DFT results

We ran HSE06 on the point defect Co_Cu in Ag2CuSiS4 [I-4, no. 82] (substituted fraction x = 1/4) (remark: doubtful) and found that its substitution energy is -2.0 eV.
We ran MACE-MPA-0 (machine-learned potential) on the point defect O_N (site 6 of 6) in Sc3GaAl2N6 [P3m1, no. 156] (substituted fraction x = 1/18) and found that its substitution energy is -2.4 eV.
We ran SevenNet-l3i5 (machine-learned potential) on the point defect In_Al in AgZn2AlTe4 [I-42m, no. 121] (substituted fraction x = 1/4) and found that its substitution energy is 0.4 eV.
We ran r²SCAN+SOC on the point defect Re_W (site 1 of 3) in Ta3W3Mo [Cm, no. 8] (substituted fraction x = 1/12) (remark: doubtful: it includes the strain energy of another functional's geometry) and found that its substitution energy is -0.5 eV.
We ran PBEsol on Sn substituting for Al in YSc2AlO6 [R3] (1 in 4) and found that its substitution energy is 4.8 eV.
We ran PBEsol on the point defect In_Zn (site 2 of 2) in La4Zn3Si5 [P-6m2, no. 187] (substituted fraction x = 1/9) (remark: doubtful) and found that its substitution energy is 0.3 eV.
When the point defect Zr_Y in Y2CrAgC [P4/mmm, no. 123] (substituted fraction x = 1/12) is calculated with SevenNet-l3i5 (machine-learned potential), the substitution energy is 0.2 eV.
When Ga substituting for Co in Co2CuAl2 [R-3m] (1 in 14) is calculated with SOGGA (remark: doubtful: it includes the strain energy of another functional's geometry), the substitution energy is -0.7 eV.
When Mg substituting for In (site 2 of 3) in In3Ga2Al3As8 [P222] (1 in 6) is calculated with HSE06 (remark: doubtful: it includes the strain energy of another functional's geometry), the substitution energy is 0.4 eV.
We ran PBEsol on Ge substituting for Ga (5-fold site) in La2Pt4Ga3Si [C222] (1 in 9) and found that its substitution energy is -0.1 eV.
We ran PBEsol on Pt substituting for Co (14-fold site) in Ru2RhCo2Al5 [P1] (1 in 6) and found that its substitution energy is -1.2 eV.
We ran HSE06 on the point defect Zr_Sc in ScIn2AlN4 [Amm2, no. 38] (substituted fraction x = 1/4) and found that its substitution energy is 1.1 eV.